Calculated properties

Calculations on Hf4MnRu (Pmmn) with r²SCAN yield an average DOS within approximately ±0.4 eV of the Fermi level of 0.568 states/eV per atom.